Calculated properties

r2SCAN+rVV10//rev-vdW-DF2 predicts that NH$_3$ on the methylcyclopentadienyl-modified Ru(0001) slab (initial MeCp surface density 1.9 per nm²) (in-plane cell area 1.59 nm²) (remark: the same calculation in rev-vdW-DF2 missed its lab check on clean surfaces; the clean surface's cell may differ in width) has a change in adsorption energy from the clean surface (positive if weaker) of 0.38 eV. RPBE//rev-vdW-DF2 predicts that CH$_3$O on Ir(211) in the presence of preadsorbed EtCp (1.6 ligands/nm²) (in-plane cell area 1.82 nm²) (remark: the same calculation in rev-vdW-DF2 missed its lab check on clean surfaces; the clean surface's cell may differ in width) has a change in adsorption energy from the clean surface (positive if weaker) of 0.16 eV. r2SCAN+rVV10//rev-vdW-DF2 gives AlH3(N(CH3)3) adsorbed on Mo(110) precovered with 2.3 (Cp) per nm² (in-plane cell area 1.75 nm²) (remark: the same calculation in rev-vdW-DF2 missed its lab check on clean surfaces; it may split as it lands; an adsorbed state may be short-lived; the clean surface's cell may differ in width) a change in adsorption energy from the clean surface (positive if weaker) of 0.30 eV. rev-vdW-DF2 predicts that Rh(CH$_2$CHCH$_2$)$_2$ adsorbed on Rh(111) with an I precoverage of 3.8 nm⁻² (in-plane cell area 1.57 nm²) (remark: this method missed its lab check on clean surfaces; the clean surface was searched harder than the layer; the clean surface's cell may differ in width) has a change in adsorption energy from the clean surface (positive if weaker) of 0.61 eV. RPBE//rev-vdW-DF2 predicts that Si2Cl6 adsorbed on Co/Si-terminated CoSi(100) precovered with 1.3 iPr-amd per nm² (1.56 nm² cell, iPr-amd: N,N'-diisopropylacetamidinate) (remark: the same calculation in rev-vdW-DF2 missed its lab check on clean surfaces; an adsorbed state may be short-lived; the clean surface's cell may differ in width) has a change in adsorption energy from the clean surface (positive if weaker) of 1.23 eV.